First-principles data

| compound | space group | case | theory | result |
|---|---|---|---|---|
| Pd5PtAs | #123 | - | DFT (LDA) | density of states within about 0.2 eV of the Fermi level 0.741 states/eV per atom |
| InCoTiHf | #99 | under uniaxial strain of +2% in the [110] direction | DFT (r2SCAN) | density of states within about 0.2 eV of the Fermi level 0.799 states/eV per atom; mean Fermi velocity 2.457 10⁵ m/s; spin polarisation near the Fermi level 17.81 %; largest spin moment on one atom 1.316 μB |